DFT results

optB86b-vdW run on ZrPtS2Se2 [Pm] finished: hole mass (harmonic mean over directions) = 0.580 m_e
r2SCAN+rVV10 run on NbWS2Se2 [P3m1] finished: density of states within about 0.2 eV of the Fermi level = 0.448 states/eV per atom
r2SCAN+rVV10 run on In2GeSiO7 [Cm] finished: calculated smallest direct gap = 3.142 eV
GFN1-xTB (tight binding) run on AlB3N3P [Cm], under biaxial strain of +1% in the (001) plane (remark: doubtful) finished: hole mass (harmonic mean over directions) = 0.501 m_e
DFT (PBEsol) run on Ni4InBi [F-43m] finished: density = 10.84 g/cm³, mean distance to the nearest neighbour = 2.607 Å, lattice constant a = 6.995 Å, mean distance from the Ni site to its first shell of neighbours = 2.656 Å
rev-vdW-DF2 run on ZrSSe [P3m1] finished: formation energy = -1.6 eV per atom
HSE06@PBE run on CsPt2Se3 [R-3m] finished: calculated smallest direct gap = 1.712 eV
SevenNet-l3i5 (machine-learned potential) run on FeNi3Si4 [R3] (remark: without LO-TO splitting) finished: highest zone-center phonon = 371 cm⁻¹
DFT (PBE) run on CaLaAg4Ge4 [C2/m] finished: volume = 21 Å³ per atom
DFT (PBEsol) run on HfZrGe2O8 [I-4], under biaxial strain of +1.5% in the (001) plane, other dimensions fixed finished: electron effective mass = 0.84 electron masses
DFT (PBE) run on YFe2Co2Ge2 [Pnnm] finished: magnetic moment = 0.9 μB per atom
PET-MAD-S 1.6 (machine-learned potential) run on Ga2PSb [P-4m2], +1.5% biaxial strain in the (001) plane finished: volume = 25 Å³ per atom
DFT (PBEsol) run on TiMoS5 [Pm], at the lattice parameters of HfMoS5 (remark: doubtful) finished: density of states within about 0.2 eV of the Fermi level = 0.402 states/eV per atom
PET-OMat-S (machine-learned potential) run on YScGaN3 [Imm2] (remark: without LO-TO splitting) finished: highest zone-center phonon = 568 cm⁻¹
DFT (PBEsol) run on W2TeCrO12 [Pmmm], at the lattice parameters of W2TeMoO12 (remark: doubtful) finished: density of states within about 0.4 eV of the Fermi level = 0.284 states/eV per atom
rVV10 run on Al4TeSeS2 [P3m1] finished: electron effective mass = 0.63 electron masses
LAK run on MgGe2O5 [Cmcm] finished: calculated smallest direct gap = 3.195 eV
DFT (PBE) run on SiGe3 [P3m1] (remark: doubtful: it includes the strain energy of another functional's geometry) finished: formation energy = 0.0 eV per atom
PET-MAD-S 1.6 (machine-learned potential) run on CsCl-type CsBr finished: formation energy = -2.1 eV per atom; vs experiment: formation enthalpy = -400 kJ/mol (298 K)
DFT (PBEsol) run on ScAlGa2N4 [Pm], +5.4% shear strain between [001] and [100] (remark: doubtful) finished: hole mass (harmonic mean over directions) = 2.224 m_e
DFT (PBEsol) run on CSe2 [Ima2] finished: density = 3.991 g/cm³, mean distance to the nearest neighbour = 1.988 Å, lattice constant a = 10.63 Å, lattice constant b = 9.787 Å, lattice constant c = 5.438 Å, mean distance from the Se site to its 2 nearest neighbours = 2.003 Å
WC run on HfSi3O8 [C2], -1.6% [001] uniaxial strain finished: electron effective mass = 0.66 electron masses
PET-OMat-S (machine-learned potential) run on La3FeAl2O9 [P4/mmm], under biaxial strain of -3.6% in the (001) plane, other dimensions fixed finished: energy relative to the unstrained cell = 43.83 meV/atom, mean in-plane stress, positive in tension = -19.53 GPa
PET-OMat-S (machine-learned potential) run on Fe2Co3Pd3 [P4mm] finished: bulk modulus = 133 GPa
MACE-MPA-0 (machine-learned potential) run on Fe2Co2PdNi [P4/mmm] finished: bulk modulus = 168 GPa
DFT (PBE) run on CdMnCl4, sheet, -2% uniaxial strain in its plane, at right angles to a shortest lattice vector finished: ionization energy = 6.5 eV
DFT (PBE) run on SrPbTi2O6 [Pmn2_1] finished: volume = 12 Å³ per atom
DFT (PBEsol) run on Cu3Se2Te [P3m1], -1% biaxial strain in the (0001) plane finished: strain normal to the (0001) plane = 0.634 %
PBE+D3 run on SnSi4C2Ge3 [Cm], under biaxial strain of -2% in the (001) plane finished: density of states within about 0.2 eV of the Fermi level = 0.071 states/eV per atom
DFT (PBEsol) run on V2InC [P6_3/mmc], -1.5% [1-100] uniaxial strain finished: volume = 13 Å³ per atom
DFT (PBE) run on ZrTiVN3 [P3m1], +1.6% [1-100] uniaxial strain finished: density of states within about 0.2 eV of the Fermi level = 0.534 states/eV per atom
DFT (PBE) run on Cu2O [Pn-3m], +1.5% [001] uniaxial strain finished: energy relative to the unstrained cell = 0.178 meV/atom, uniaxial stress, positive in tension = 0.373 GPa